amorphous Al₂O₃ with 7.2 OH per 100 Å² of surface, reaction O-H* + InMe3 → O-InMe2* + CH4 (InMe3 = trimethylindium) at a full inhibitor layer of (dimethylamino)trimethylsilane (bound by SiMe3(NMe2) + H* → SiC3H9* + C2H7N; 2.7 per nm²), less one molecule per cell,, in-plane cell area 1.11 nm² / HSE06-D3(BJ)//r2SCAN+rVV10 (remark: not checked against measurements; one patch of a glass that a learned potential made; the slab has a lower form) / transition-state energy (relative to the separated reactants) -0.46 eV / activation barrier (from the adsorbed state) 0.89 eV / shift of the transition-state energy by the inhibitor (inhibited less uninhibited surface, each at its best site) 0.37 eV / reaction energy (from the separated reactants to the adsorbed products) -2.40 eV / reaction energy (from the separated reactants to the separated products) -2.08 eV
bare ruthenium(0001), reaction TiBr4 → TiBr3* + Br* at a full inhibitor layer of (dimethylamino)trimethylsilane (bound by SiMe3(NMe2) → SiC5H14N* + ½ H2; 1.9 per nm²), in-plane cell area 1.57 nm² / r2SCAN+rVV10 (remark: not checked against measurements; the inhibitors move aside, over an unknown barrier; the top may be a constrained point on the way into the layer) / transition-state energy (relative to the separated reactants) -0.80 eV / shift of the transition-state energy by the inhibitor (inhibited less uninhibited surface, each at its best site) 3.54 eV
bare TiN(100), reaction Ru(EtCp)2 → C14H17Ru* + H* (by C-H scission, on the surface's metal atoms; Ru(EtCp)2 = bis(ethylcyclopentadienyl)ruthenium) at a full inhibitor layer of octylphosphonic acid (bound by OctPO3H2 → PC8H18O3* + ½ H2; 5.0 per nm²), less one molecule per cell,, 1.78 nm² cell / r2SCAN+rVV10 (remark: not checked against measurements; a lower path may exist; from a constrained structure, not a true saddle) / transition-state energy (relative to the separated reactants) 3.09 eV / shift of the transition-state energy by the inhibitor (inhibited less uninhibited surface, each at its best site) 2.76 eV
bare cobalt(0001), reaction [C3H9O3Si]* + HfCl4 → Cl* + [C3H9O3Si]HfCl3* at a full inhibitor layer of trimethoxy(propyl)silane (bound by Si(nPr)(OMe)3 → SiC6H15O3* + ½ H2; 1.4 per nm²), less one molecule per cell,, in-plane cell area 1.47 nm² / optB88-vdW//r2SCAN+rVV10 (remark: not checked against measurements; a higher saddle may lie on the way; from a constrained structure, not a true saddle) / transition-state energy (relative to the separated reactants) -2.20 eV
bare Cu(111), reaction HfCp(NMe2)3 → C11H22HfN3* + H* (by C-H scission; HfCp(NMe2)3 = (cyclopentadienyl)tris(dimethylamido)hafnium) at a full inhibitor layer of octylphosphonic acid (bound by OctPO3H2 → PC8H18O3* + ½ H2; 5.4 per nm²), less one molecule per cell,, 1.48 nm² cell / optB88-vdW//r2SCAN+rVV10 (remark: not checked against measurements; a surface atom is drawn up, over an unknown barrier; from a constrained structure, not a true saddle; its electronic state is in doubt; the reference layer relaxed to a lower form) / transition-state energy (relative to the separated reactants) 3.82 eV / activation barrier (from the adsorbed state) 4.64 eV / shift of the transition-state energy by the inhibitor (inhibited less uninhibited surface, each at its best site) 4.35 eV
clean distorted cubic-phase TaN(100), reaction MoCl5 → MoCl4* + Cl* at a full inhibitor layer of bis(dimethylamino)dimethylsilane (bound by SiMe2(NMe2)2 → SiC4H12N* + C2H6N*; 1.3 per nm²), in-plane cell area 1.54 nm² / rev-vdW-DF2//r2SCAN+rVV10 (remark: not checked against measurements; its electronic state is in doubt; the ideal slab's distortion is peculiar to this cell) / transition-state energy (relative to the separated reactants) -4.01 eV / activation barrier (from the adsorbed state) 1.30 eV / shift of the transition-state energy by the inhibitor (inhibited less uninhibited surface, each at its best site) 2.58 eV / reaction energy (from the separated reactants to the adsorbed products) -4.65 eV
Ge(100)-(2×1):H with one H per dimer atom, reaction Ge-H* + MoOCl4 → Ge-(MoOCl4·H)*, in-plane cell area 1.28 nm² / r2SCAN+rVV10 (remark: this method missed its lab check on barriers; a higher saddle may lie on the way) / transition-state energy (relative to the separated reactants) 0.07 eV
disordered RuO2 layer on Ru(0001), with 3.8 OH per nm² (a model of ruthenium's native oxide), reaction AlMe2(OiPr) → C5H12AlO* + H* (by C-H scission; AlMe2(OiPr) = isopropoxodimethylaluminium), 1.57 nm² cell / r2SCAN+rVV10 (remark: this method missed its lab check on barriers; a structure isn't fully relaxed; one patch of a glass that a learned potential made; other bonds change too; the reference surface relaxed to a lower form) / transition-state energy (relative to the separated reactants) -1.07 eV
bare molybdenum(110), reaction [C3H4F3S]* + MoCl5 → Cl* + [C3H4F3S]MoCl4 at a full inhibitor layer of CF3C2H4SH (bound by CF3C2H4SH → C3H4SF3* + ½ H2; 5.9 per nm²), in-plane cell area 1.54 nm² / rev-vdW-DF2//r2SCAN+rVV10 (remark: not checked against measurements; a structure isn't fully relaxed; the top may be a constrained point on the way into the layer) / transition-state energy (relative to the separated reactants) 4.95 eV
amorphous HfO₂ with 6.7 OH per 100 Å² of surface, reaction HfCl4 → HfCl3* + Cl* at a full inhibitor layer of imidazole (bound by imidazole + OH* → C3H3N2* + H2O; 3.3 per nm²), in-plane cell area 1.19 nm² / HSE06-D3(BJ)//r2SCAN+rVV10 (remark: not checked against measurements; from a constrained structure, not a true saddle; one patch of a glass that a learned potential made) / transition-state energy (relative to the separated reactants) -1.61 eV / activation barrier (from the adsorbed state) 0.77 eV / shift of the transition-state energy by the inhibitor (inhibited less uninhibited surface, each at its best site) 0.76 eV
hydroxylated wurtzite ZnO(0001) (5.6 bridging OH/nm²), reaction [C6H6N]* + HfCl4 → Cl* + [C6H6N]HfCl3 at a full inhibitor layer of aniline (bound by aniline + OH* → C6H6N* + H2O; 4.9 per nm²), less one molecule per cell,, in-plane cell area 1.44 nm² / r2SCAN+rVV10 (remark: not checked against measurements; from a constrained structure, not a true saddle; the constraint may raise the top; the polar slab has an unscreened field) / transition-state energy (relative to the separated reactants) 0.47 eV / activation barrier (from the adsorbed state) 1.03 eV
clean NiAl(110) surface, reaction [C6H6N]* + MoO2Cl2 → Cl* + [C6H6N]MoO2Cl at a full inhibitor layer of aniline (bound by aniline → C6H6N* + ½ H2; 4.3 per nm²), in-plane cell area 0.92 nm² / optB88-vdW//r2SCAN+rVV10 (remark: not checked against measurements; from a constrained structure, not a true saddle; the top may be a constrained point on the way into the layer) / transition-state energy (relative to the separated reactants) 0.95 eV
bare W(110), reaction LaCp3 → C15H14La* + H* (by C-H scission; LaCp3 = tris(cyclopentadienyl)lanthanum) at a full inhibitor layer of aniline (bound by aniline → C6H6N* + ½ H2; 2.7 per nm²), 1.48 nm² cell / optB88-vdW//r2SCAN+rVV10 (remark: not checked against measurements; an unconfirmed saddle; the inhibitors move aside, over an unknown barrier) / transition-state energy (relative to the separated reactants) 0.25 eV / activation barrier (from the adsorbed state) 1.59 eV / shift of the transition-state energy by the inhibitor (inhibited less uninhibited surface, each at its best site) 2.95 eV
amorphous SiO₂ with 4.1 OH per 100 Å² of surface, reaction O-H* + RuCpEt(CO)2 → O-Ru(C5H5)(CO)2* + C2H6 (RuCpEt(CO)2 = dicarbonyl(cyclopentadienyl)(ethyl)ruthenium) at a full inhibitor layer of acetic acid (bound by AcOH + OH* → C2H3O2* + H2O; 3.4 per nm²), less one molecule per cell,, in-plane cell area 1.45 nm² / HSE06-D3(BJ)//r2SCAN+rVV10 (remark: not checked against measurements; one patch of a glass that a learned potential made; the slab has a lower form) / transition-state energy (relative to the separated reactants) 0.93 eV / activation barrier (from the adsorbed state) 1.67 eV / shift of the transition-state energy by the inhibitor (inhibited less uninhibited surface, each at its best site) 0.87 eV / reaction energy (from the separated reactants to the adsorbed products) -0.79 eV / reaction energy (from the separated reactants to the separated products) -0.48 eV
amorphous Si3N4 with 4.3 NH2 and 4.3 NH per nm², carrying the product of N-H* + CoCp2 → N-Co(C5H5)* + CpH, reaction Co(C5H5)* + H2 → CoH(C5H5)* + H* (with that H on an atom that held the fragment), in-plane cell area 1.16 nm² / rev-vdW-DF2//r2SCAN+rVV10 (remark: not checked against measurements; its edge-sharing tetrahedra may be unusually reactive; one patch of a glass that a learned potential made; the precursor's own reaction is doubtful; the reference surface relaxed to a lower form; the slab has a lower form) / transition-state energy (relative to the separated reactants) 0.49 eV / reaction energy (from the separated reactants to the adsorbed products, with the surface annealed) -0.51 eV